Calculated properties

r2SCAN predicts that YAlTeO₆ (P312) has a net magnetic moment μ of 0.00 μB per atom.

r2SCAN predicts that Nd₂MgTiO₆ (P2₁/c) has a bulk modulus B0 of 167 GPa.

MPB, on r²SCAN with the gap of HSE06 gives SiTe2 (I-42d) a minimum pitch between two waveguides at 1310 nm of 982 nm.

r²SCAN+rVV10 gives Sr2Pt2Cd (Immm) a net magnetic moment μ of 0.00 μB per atom.

r²SCAN+rVV10 gives Hf3N (P6322) a net magnetic moment μ of 0.00 μB per atom.

HSE06 predicts that Cu2Al2TeSe3 (C2) has a computed Eg of 2.12 eV.

HSE06 gives BaSn₂P₂ (R3̄m) a computed direct gap Eg^dir of 0.22 eV, a theoretical density of 5.19 g/cm^3 and a signed distance to the hull of all other phases (positive above) of 31 meV per atom.

r²SCAN+D4 gives BiGeTe3 (R-3) a volume per atom of 34.4 Å³ per atom.

r2SCAN gives Ba₆IrO₂ (C2/c) a ΔEf of -1.29 eV atom⁻¹.

r2SCAN gives the (121) surface of GdMnO3 (Pnma) a surface energy per unit area of 1.24 J/m².

r2SCAN gives Na₅YO₄ (Pbca) (temperature: 300) a κL along c at 300 K (r2SCAN-BTE) of 2.46 W/(m·K).

Boltzmann equation in the hybrid HSE06 predicts that SrGeTeO6 (P312) (temperature: 300) has a direction-averaged lattice thermal conductivity κ_lat at 300 K from the HSE06 phonon BTE of 10.12 W/(m·K), a lowest principal lattice thermal conductivity (LTC) at 300 K from an HSE06 phonon BTE calculation of 5.47 W/(m·K), a max-to-min anisotropy ratio of the phonon thermal conductivity at 300 K from HSE06 BTE calculations of 2.28, a mean frequency-normalised phonon linewidth at 300 K from HSE06 Boltzmann transport of 1.04 % and a ratio of coherences' conductivity κC to total lattice thermal conductivity at 300 K (Boltzmann equation, HSE06) of 1.98 %.

r2SCAN gives NaAgGa₆ (P4/mmm) a ΔEf of -0.09 eV atom⁻¹.

BSE on r²SCAN gives Cu₂ZnIn₂S₅ (C222) (element: S) an energy of the first S K-edge peak below the conduction band minimum (BSE) of -0.5 eV and a S K-edge linear dichroism of 0.11 Mb.

HSEsol predicts that Al₂SbP (P4̄m2) has a ΔEf of -0.41 eV atom⁻¹.

r2SCAN predicts that SnB₄O₇ (Pmn2₁) has a Debye-averaged speed of sound of 5.85 km s⁻¹, a highest acoustic velocity v_max over all propagation directions of 8.92 km s⁻¹, a minimum sound velocity over all directions of 4.83 km s⁻¹, a Zac (polycrystalline) of 37.3 MRayl and a Cahill minimum thermal conductivity κ_min at 300 K of 1.72 W/(m·K).